PBEsol ΔSCF on r2SCAN+rVV10 geometries run on hydroxylated α-Al2O3(0001) (15.3 bridging OH/nm²), N atom (in a molecule with no bond to the surface; bonded to 2 C and Zr; accepting an H bond from O; one of 3 alike) of intact adsorbed ZrCp(NMe2)3, at a coverage of 0.73/nm² (remark: its lab check passed, but had no case like this) finished: N 1s BE (vs. E_vac of the adsorbate-free surface, one-point calibration to experiment) = 402.01 eV
r2SCAN ΔSCF on r2SCAN+rVV10 geometries run on aminated monoclinic HfO2(001) slab with 3.8 NH2 and 3.8 OH per nm², both in bridge sites, surface N atom (bonded to 2 H, and to O of the adsorbate; 1.2 Å above the adsorbate-free surface's top heavy atom) beside reacted atomic O (turned into H2NO (with NH2 from the slab, on Hf)), at a coverage of 0.95/nm² (remark: its lab check passed, but had no case like this; the surface is metastable, as it has a lower form; other products may be lower) finished: N 1s BE (vs. E_vac of the adsorbate-free surface, one-point calibration to experiment) = 404.71 eV